α-aluminum oxide [R-3c, #167], Ir interstitial, charge -2, spin 1/2, about C1 symmetry, nucleus: O with 4 Al at 1.88 to 2.02 Å, 2.51 Å from the atom with the most spin by HSE06 (remark: a lower, rearranged state exists) => net p spin on the atom (in its PAW sphere) 0.066 electrons